ωB97M-V//PBE0-D3(BJ) gives the gas-phase reaction SnCl4 + H2O → SnCl3(OH) + HCl (remark: not checked against measurements) a 298 K reaction enthalpy of 54.8 kJ mol⁻¹, a ΔG (298 K, 1 bar) of 46 kJ mol⁻¹, a ΔG (500 K, 1 bar) of 41 kJ mol⁻¹ and a ΔG (700 K, 1 bar) of 35 kJ mol⁻¹. r2SCAN-D4//PBE0-D3(BJ) predicts that the gas-phase reaction ZnBr2 + HF → ZnFBr + HBr (remark: not checked against measurements) has a 298 K reaction enthalpy of 70.3 kJ mol⁻¹. ωB97M-V//PBE0-D3(BJ) gives the gas-phase reaction AlH2I → AlH2 + I (remark: not checked against measurements) a ΔH_r(T = 298 K) of 348.7 kJ mol⁻¹. PBE0-D3(BJ) gives the gas-phase reaction AuMe3(PMe3) + NH3 → AuMe2(NH2)(PMe3) + CH4 (remark: not checked against measurements) a 298 K reaction enthalpy of -6.0 kJ mol⁻¹ and an entropy change of the reaction at 298 K and 1 bar of -1 J/(mol K).